First-principles data

| Formula | Space group | Case | Theory | Remark | κL (⊥ c, 300 K) [W/m·K] | Lattice contribution to the thermal conductivity in the c direction at 300 K [W/m·K] |
|---|---|---|---|---|---|---|
| α-Al2O3 | R-3c | interstitial Mn, charge +3, 2 unpaired electrons, no free-carrier scattering, 1e20 defects/cm³ | HSE06 (partly with r2SCAN force constants) + T-matrix and Boltzmann transport | the same calculation in r2SCAN missed its lab check on dopants that give free carriers; the defect's scattering is probably a little low; leaves out scattering by the defect's spin or reorientation | 26.8 | 28.0 |